{"formula": "ordered PtSe0.5S1.5", "sg": "C2/m", "case": "absolute temperature 300 K", "xc": "r²SCAN+rVV10", "phonon frequency at which cumulative κ_lat reaches 50% of the total [1/cm]": 70, "phonon frequency at which cumulative κ_lat reaches 90% of the total [1/cm]": 119}